First-principles data

Q: What does r2SCAN on HSE06 geometries give for B on Si's site next to interstitial Mn in diamond cubic Si (Fd-3m) (charge +1, spin 5/2, about C3v symmetry, nucleus: Si with 4 Si at 2.35 to 2.36 Å, 4.84 Å from the atom with the most spin, mean of 3 alike)?
A: The net spin on the atom (in its Voronoi cell) is 0.027 electrons.

Q: What does PBE0-D3(BJ)/SMD//B3LYP-D4 with no outer waters and a literature proton hydration energy give for the reaction [MoO2(OH)2(H2O)](aq) ⇌ [MoO3(OH)]⁻(aq) + H2O + H⁺(aq) (remark: the same calculation in ωB97M-V/SMD missed its lab check; the method's mean absolute error on like measurements is 4.1 log units)?
A: The pKa at 25 °C is -1.0.